DFT results

According to GGA-PBEsol, Sc2InAl3N6 [Amm2] (-2% biaxial strain in the (001) plane) has a calculated minimum direct band gap of 0.827 eV.